Computed values

With HSE06 ΔSCF on r2SCAN geometries, we obtain for an In atom (neighbours O at 2.13, 2.14, 2.14 and 2.15 Å; H at 1.85 Å; nearest metal In at 3.28 Å; 1.85 Å from the defect) at interstitial H (charge -1; as H on metal; nearest metals In at 1.8 Å, In at 2.1 Å, Zn at 3.0 Å, In at 3.1 Å and In at 3.4 Å) in amorphous oxide with a metal composition of In:Ga:Zn = 4:1:1 (remark: not checked against measurements; a learned potential made the glass; usually not the lowest form at this charge; without the cell's charged background, about 0.2 eV higher per unit of positive charge) a core-level In 3d binding-energy shift (relative to its element's mean in the defect-free film) of -0.05 eV. With r2SCAN ΔSCF, we obtain for an In atom (with a share of the trapped electrons; neighbours O at 2.06, 2.22, 2.23 and 2.37 Å; nearest metal In at 2.93 Å; 1.95 Å from the defect) at an O vacancy holding one H (charge -1; as H on metal; the missing O was bonded to 3 In; nearest metals In at 1.7 Å, In at 1.9 Å, In at 2.3 Å, Zn at 3.0 Å and In at 3.8 Å) in a-InZnO (In:Zn = 5:1) (remark: not checked against measurements; a learned potential made the glass; it may ionize in a larger cell; metals trap two of the electrons, and in HSE06 such forms are almost never as stable as charge +1; without the cell's charged background, about 0.2 eV higher per unit of positive charge) a core-level In 3d binding-energy shift (relative to its element's mean in the defect-free film) of -0.45 eV.